formula	symmetry	system	measured	theory	remark	static k value
orthorhombic In4S4TeSe	Imm2	+1.5% shear, axes [010] and [001]	-	PBEsol	-	8.6
CdZn3SeTe3	R3m	-	-	r2SCAN+D4	-	10.3
CsClF6	R-3m	-	-	r2SCAN	-	7.6
hexagonal LuCsSe2	P6_3/mmc	-	-	r2SCAN	-	11.5
33R-SiC	R3m	(0001) in-plane biaxial strain of +1.5%	unstrained SiC (wurtzite, P63mc): static permittivity = 10 (298 K)	r2SCAN	-	10.1
hexagonal LuNaO2	P6_3/mmc	-	-	PBEsol	-	14.9
FrRbTiCl6	F-43m	on the lattice of FrCsTiCl6	-	PBEsol	-	9.4
2H-CuScO2	P6_3/mmc	-	-	r2SCAN+D3(BJ)-ATM	-	12.3
Cd2Be2S3Se	Amm2	at 7.5 GPa	-	r2SCAN	-	8.5
hexagonal CaO	P6_3/mmc	(0001) in-plane biaxial strain of -0.75%	unstrained CaO (NaCl type, Fm-3m): static permittivity = 12	r2SCAN+D4	-	12.2
orthorhombic ordered InTe0.5S0.5	Pmn2_1	+2% strain applied along the [001] axis	-	r2SCAN	-	16.8
rhombohedral TlHF2	R-3m	-	-	r2SCAN	doubtful: two programs disagree under PBEsol	21.8